First-principles data

We ran r2SCAN on r2SCAN+rVV10 geometries on a surface Zn atom (bonded to 3 O, and to O of the adsorbate; level with the adsorbate-free surface's top heavy atom) beside the adsorbed product of the step MeOH → OMe* + H* (MeOH dissociates at a bond to H) on clean (10-10) surface of wurtzite ZnO (coverage 0.75 per nm²) (remark: the product may have lower forms) and found that its Bader charge of Zn (ground state) is 1.30 e and its Bader charge of Zn (with the core hole, counting its charge) is 1.87 e.